Calculated properties

Formula & Case & Theory & Remark & Bader charge of the reacting Ru atom at the transition state [e] & Bader charge of the reacting C atom at the transition state [e] & Bader charge of the reacting H atom at the transition state [e] \\
\hline
clean Ru(0001) & reaction CoCp(CO)2 → C7H4CoO2* + H* (by C-H scission; CoCp(CO)2 = dicarbonyl(cyclopentadienyl)cobalt) at a full inhibitor layer of butanethiol (bound by BuSH → C4H9S* + ½ H2; 5.7 per nm²), 1.57 nm² surface unit cell & r²SCAN+rVV10 & an unconfirmed saddle; the inhibitors move aside, over an unknown barrier & 0.11 & -0.22 & 0.01 \\